## PbTlF3 (space group #62)
an optimally tuned hybrid (PBE-based, with a spin-orbit correction) results
computed difference between the minimum direct gap and the fundamental gap with the optimally tuned hybrid functional: 0.05 eV